DFT results

Q: What does HSE06 (partly with r²SCAN force constants) + T-matrix and Boltzmann transport give for a K_Ga center in zinc-blende GaAs (charge state -2, off-center K, free-carrier scattering neglected, defect concentration 1×10²⁰ cm⁻³) (remark: the same calculation in r2SCAN missed its lab check on dopants that give free carriers; the defect's scattering is probably a little low; from a small supercell, whose images affect the defect strongly; rough, as an atom is too loosely held to be harmonic)?
A: The lattice thermal conductivity κL at room temperature including only the force-constant perturbation of the defect is 16.7 W m-1 K-1.

Task: estimate the HSE06 (partly with r²SCAN force constants) + T-matrix and Boltzmann transport result for an Ag_C center in 3C-SiC (charge state +3, free-carrier scattering neglected, defect concentration 1 × 10²⁰ cm⁻³) (remark: the same calculation in r2SCAN missed its lab check on dopants that give free carriers; the defect's scattering is probably a little low; from a small supercell, whose images affect the defect strongly).
Answer: lattice thermal conductivity κL at room temperature including only the force-constant perturbation of the defect 249 W m-1 K-1

Q: What does r²SCAN + T-matrix and Boltzmann transport give for a Ca_Si center in beta-Si3N4 (space group P63/m, no. 176) (-2 charge state, 1 × 10²⁰ defects per cm³, excluding scattering by free carriers, isotropic average) (remark: this method missed its lab check on dopants that give free carriers; the defect's scattering is probably a little low; this method makes the pure crystal's conductivity far too high)?
A: The lattice thermal conductivity κL at room temperature including only the force-constant perturbation of the defect is 58.3 W m-1 K-1.

Q: What does r²SCAN + T-matrix and Boltzmann transport give for Au on Al's site in α-Al2O3 (space group R-3c) (charge -2, Au relaxed off the site, no free-carrier scattering, 1e20 defects/cm³, averaged over directions) (remark: this method missed its lab check on dopants that give free carriers; the defect's scattering is probably a little low)?
A: The LTC at room temperature with a 20 nm boundary MFP is 10.3 W m-1 K-1, the LTC at room temperature with a 100 nm boundary MFP is 15.7 W m-1 K-1 and the LTC at room temperature with a 1000 nm boundary MFP is 20.8 W m-1 K-1.